DFT results

At the SevenNet-0 (machine-learned potential) level, cubic I6LiRb2Y in Fm-3m, No. 225 shows a ΔE_f of -1.54 eV/atom.

According to r²SCAN+SOC, triclinic Ag2Hg2P2S3Se5 in P1, No. 1 (remark: doubtful: it includes the strain energy of another functional's geometry) has a ΔE_f of -0.23 eV/atom.

At the LDA level, LaInO3 in R-3c shows a ΔE_f of -2.77 eV/atom.

According to r2SCAN, rhombohedral AlGeSi6 in R3, No. 146 has a ΔE_f of 0.22 eV/atom.

At the r²SCAN+SOC level, monoclinic P2Te5 in C2/m, No. 12 (remark: doubtful: it includes the strain energy of another functional's geometry) shows a ΔE_f of 0.15 eV/atom.

According to LDA, CaZnO2 in Cmcm has a ΔE_f of -2.58 eV/atom.

According to r²SCAN+D3(BJ)-ATM, monoclinic NaSbO2 (sodium antimonite) in C2/c, No. 15 (remark: doubtful: it includes the strain energy of another functional's geometry) has a ΔE_f of -1.65 eV/atom.

At the BLYP level, rhombohedral LaNiO3 in R-3c, No. 167 (remark: doubtful: it includes the strain energy of another functional's geometry) shows a ΔE_f of -2.30 eV/atom.

According to PET-MAD-S 1.6 (machine-learned potential), orthorhombic CHfNTi in Pmma, No. 51 has a ΔE_f of -1.35 eV/atom.

At the rVV10 level, BiInSb2S6 in Cm shows a ΔE_f of -0.47 eV/atom.

At the r2SCAN level, hexagonal CuSnY in P6_3mc, No. 186 shows a ΔE_f of -0.69 eV/atom.

According to r²SCAN+D3(BJ), FrAgCu2Se2 in C2/m has a ΔE_f of -0.44 eV/atom.

At the HSE06 level, orthorhombic Ca2Si3 in Immm, No. 71 shows a ΔE_f of -0.28 eV/atom.

According to rev-vdW-DF2, orthorhombic AgAuPd2Si4Sr2 in C222, No. 21 (remark: doubtful: it includes the strain energy of another functional's geometry) has a ΔE_f of -0.57 eV/atom.

According to HSE06, orthorhombic AlCuNi in Imma, No. 74 has a ΔE_f of -0.09 eV/atom.

At the PBEsol level, orthorhombic BaMg2S3SeSr in Pmm2, No. 25 shows a ΔE_f of -1.74 eV/atom.